Q: What does r²SCAN+rVV10 give for a short-circuited metal-insulator-metal stack (metal: W(110), insulator: wurtzite Ga₀.₆₇Sc₀.₃₃N(0001)) (8 cation planes thick, ordered alloy with zigzag chains of the rarer cation, bcc W strained to fit the film, single domain, at the interface that the polarization points toward) (remark: not checked against measurements; an interface reacted)?
A: The surface density of contacts between the film's Sc and the electrode's W is 16.4 per nm², the smallest interatomic separation between film-side Sc and electrode-side W is 2.80 angstrom and the average Sc(film)–W(electrode) contact distance is 3.51 angstrom.

Q: What does r²SCAN+rVV10//rev-vdW-DF2 give for the reaction Al(C2H5)(EtCp)* → Al(EtCp)* + C2H5* on Al/Ru-terminated RuAl(110) (remark: this method puts whole depositions too far uphill; an adsorbate's ring lies on the surface, and has nearly left its metal; the slab's lower magnetic state isn't used)?
A: The ΔEr (each adsorbed species calculated separately) is -0.20 eV.

Task: estimate the optB88-vdW//rev-vdW-DF2 result for Co(N,N,N',N'-tetramethylethylenediamine)Cl₂* + SiI₃* → Co(N,N,N',N'-tetramethylethylenediamine)Cl* + SiClI₃* on Si-terminated CoSi₂(111) (tmeda: tetramethylethylenediamine) (remark: this method puts whole depositions too far uphill).
Answer: ΔEr (each adsorbed species calculated separately) 0.43 eV

Task: estimate the PBEsol on HSE06 geometries result for interstitial H (charge +1; 0.1 Å into the amorphous Al2O3 from the interface; nearest its centre are H at 0.0 Å, O at 1.0 Å and O at 2.1 Å) in a stack of amorphous Al2O3 on β-Ga2O3(-201) (remark: atoms' shifts narrowly missed their lab check; one small model of the interface; the glass has partly ordered).
Answer: defect-induced O 1s BE shift without final-state effects (one atom 2.7 Å from the defect center, higher signed value of the 2 site types there) 0.69 eV, initial-state O 1s binding energy shift due to the defect, for a single atom 2.8 Å from the defect centre 0.36 eV, initial-state Al 2p binding energy shift due to the defect, for a single atom 2.8 Å from the defect centre 0.45 eV, initial-state ΔBE(O 1s) due to the defect (single atom, lower ΔBE of 2 site types 3.2 Å from defect center) 0.38 eV, defect-induced O 1s BE shift without final-state effects (one atom 3.2 Å from the defect center, higher signed value of the 2 site types there) 0.44 eV and initial-state O 1s binding energy shift due to the defect, for a single atom 3.3 Å from the defect centre 0.40 eV

Task: estimate the HISS result for an O vacancy with added OH near the interface of SiO2 on Si(001) (model 2) (0.8 Å into the Si from interface 1) (remark: one site in one model; a metastable level in HSE06; a lower structure may be missing; the same calculation in HSE06 missed its lab check).
Answer: E(0/-1) − EV, with EV of Si 1.25 eV

Task: estimate the HSE result for substitutional Ti on the Hf site neighboring substitutional C on the O site in HfO₄Zr (Pc) (polar orthorhombic phase, Hf and Zr in alternate (001) planes, charge -1, spin 1/2, on the O site with 2 Hf and 1 Zr at a mean 2.11 Å, about C1 symmetry, nucleus: Hf with 6 O at 2.04 to 2.27 Å and 1 C at 2.25 Å, 2.25 Å from the atom with the most spin) (remark: hardly checked against measurements for such a metal; this charge is never the stable one; the isotropic part lacks core polarization).
Answer: principal component of A(¹⁷⁷Hf) with the smallest absolute value -4.50 MHz, ¹⁷⁷Hf principal hyperfine coupling constant (middle by magnitude) -6.60 MHz and ¹⁷⁷Hf HFC principal value Aii (greatest in magnitude) -7.31 MHz

Q: What does RPBE on r²SCAN+rVV10 geometries give for a shorted capacitor of wurtzite AlN (0001) between Ru(0001) electrodes (8 cation planes thick, hcp Ru strained to fit the film, abrupt single-domain model, with 1/3 N removed for each outermost cation at its top interface, polarized toward the top interface) (remark: the same calculation in HSE06 missed its lab check; a band edge may be pinned at the Fermi level)?
A: The n-type Schottky barrier with polarisation pointing away from the interface is 2.51 eV, the n-type Schottky barrier with polarisation pointing towards the interface is 0.18 eV, the hole SBH at the interface on the tail side of the polarization vector is 1.75 eV and the p-type Schottky barrier with polarisation pointing towards the interface is 4.07 eV.

Task: estimate the r²SCAN+rVV10 result for the band of the skeletal bend at CH bonded to two C and Ir (mixed with the skeletal bend at Ir bonded to four C and O; the 3rd highest in wavenumber of 4 such; one mode per cell) at the reacting site after the step O-H* + Ir(MeCp)(chd) → O-Ir(chd)* + MeCpH (chd = 1,3-cyclohexadiene) on α-cristobalite SiO2(101) with 4.9 single silanols per nm² (1.6 nm² cell) (remark: the product may have lower forms).
Answer: proportion of the band due to the named motion 53 %

Task: estimate the r²SCAN+rVV10 result for the etch step (*Ge)2GeF2 + HF(g) + H2O(g) → (*Ge)GeF3 + *GeH + H2O(g) (HF breaking the Ge-Ge back bond, with H2O as the proton's relay; once the site has reacted with 1 HF) on Ge(111), with one H on each top Ge atom (1.25 nm² cell) (remark: this method missed its lab check on barriers; a lower path may exist).
Answer: Ea (from the adsorbed state) 1.83 eV, transition-state energy relative to the separated reactants 0.83 eV and reverse activation energy relative to the adsorbed products 1.19 eV

Q: What does TASK on r²SCAN geometries give for AlAs (F-43m) with C on 3.12% of the As sites (6.8×10²⁰ cm⁻³) (periodic array of neutral dopants, at the undoped r2SCAN lattice, no spin-orbit coupling) (remark: the same calculation in HSE06 missed its lab check)?
A: The hole Drude effective mass is 0.564 mₑ and the bare plasma frequency ωp is 1.29 eV.

Task: estimate the r²SCAN+rVV10 result for Pca2₁ ZrO₂ with 6.25% Ga on cation sites, compensated by vacancies on 1.56% of O sites ((001) film at 0% biaxial strain, one quasi-random Zr30Ga2O63 cell, lowest unconstrained path found for polarization reversal in 32 formula units).
Answer: transition-state volume per cation 33.81 Å3 and theoretical band-gap energy (at the transition state) 4.00 eV

Q: What does HSE06//r²SCAN+rVV10 give for the reaction O(surface) + 2 HF(g) → 2 F(surface) + H2O(g) on fluorinated hexagonal La₂O₃(0001) model with F, restructured, after 1.7 O per nm² were each replaced by 2 F (1.20 nm² cell) (remark: not checked against measurements)?
A: The average reaction energy from zero to this coverage is -1.87 eV and the ΔEr averaged over the coverage interval starting at 0.8 nm⁻² and ending at this coverage is -2.20 eV.